Computed values

C4H6O2Te2 (P-1) by r²SCAN0 → calculated min. direct gap 2.807 eV
NbAlO4 (No. 18), -1% (100) biaxial strain by DSH → calculated min. direct gap 4.845 eV
LaClAt2 (R3m), +1% biaxial strain in the (0001) plane by r²SCAN+SOC → calculated min. direct gap 1.785 eV
C4H10NO5Re (Pca21), at 0.5 GPa by r²SCAN+D3(BJ) → calculated min. direct gap 4.190 eV